Calculated properties

Calculations on GaNb3O9 (#26) with r2SCAN yield an electron effective mass m_e* along the b direction of 0.62 m_e, a m_e* along a of 2.9 m_e and an electron mass parallel to the c-axis of 15 m_e.
With r²SCAN+U, we obtain for K2NiMo2O8 (#64) an electron mass parallel to the c-axis of 4.4 m_e and a m_e* along a of 5.2 m_e.
With r2SCAN, we obtain for RbF4 (P1) an electron effective mass along [1−10] of 0.95 m_e.
Calculations on CoF3 (#21) with r²SCAN+U yield a m_e* along a of 38 m_e.
Calculations on PdSnS4 (P2/m) with r²SCAN+rVV10 yield an electron effective mass m_e* along the b direction of 0.36 m_e, an electron effective mass at 8° from [10−1] of 0.43 m_e and an electron effective mass at 9° from [101] of 0.55 m_e.
With r2SCAN, we obtain for KPr(SeO4)2 (#14) an electron effective mass m_e* at 10° from c of 0.61 m_e, an electron effective mass m_e* along the b direction of 0.63 m_e and an effective mass of conduction electrons along a direction inclined 10° to the reciprocal lattice vector a* of 0.79 m_e.
Calculations on MgMo2O2(PO4)2 (#2) with r²SCAN+U yield an electron effective mass along [011] of 0.56 m_e and an electron effective mass at 13° from [1−11] of 49 m_e.
With r²SCAN+rVV10, we obtain for C13H10BrN3O3 (P-1) an electron effective mass at 27° from the b axis of 4.8 m_e, an electron effective mass at 36° from [1−11] of 6.1 m_e and an electron effective mass at 19° from [11−1] of 9.3 m_e.
With r2SCAN, we obtain for Ca2MnTcN4 (#59) an electron effective mass m_e* along the b direction of 0.67 m_e, a m_e* along a of 0.83 m_e and an electron mass parallel to the c-axis of 1.2 m_e.
Calculations on Pa2H4Te3 (#12) with r2SCAN yield an effective electron mass at 10° to the ab-plane normal of 6.2 m_e, an electron effective mass along a direction 10° from [100] of 7.9 m_e and an electron effective mass m_e* along the b direction of 9.4 m_e.
With r2SCAN, we obtain for 21H-SiC (#156) an ab-plane effective electron mass of 0.32 m_e. Experiment gives SiC (4H, P63mc) an electron mass of 0.42 m_e (in the basal plane, axially averaged analysis, ODCR).
With r2SCAN, we obtain for NaLiNb2Se4 (#164) an ab-plane effective electron mass of 0.78 m_e and an electron mass parallel to the c-axis of 0.47 m_e.
With r2SCAN, we obtain for BaSrSn (#62) an electron effective mass m_e* along the b direction of 0.091 m_e, an electron mass parallel to the c-axis of 0.53 m_e and a m_e* along a of 0.56 m_e.
Calculations on CaMnOS (#62) with r2SCAN yield an electron effective mass m_e* along the b direction of 1.2 m_e, a m_e* along a of 1.5 m_e and an electron mass parallel to the c-axis of 2.1 m_e.
With r2SCAN, we obtain for NaAlSeS (I212121) an electron mass parallel to the c-axis of 0.27 m_e, a m_e* along a of 0.28 m_e and an electron effective mass m_e* along the b direction of 0.31 m_e.
With r²SCAN+rVV10, we obtain for Tl2ScPuSe4 (#10) an electron effective mass m_e* along the b direction of 9.0 m_e.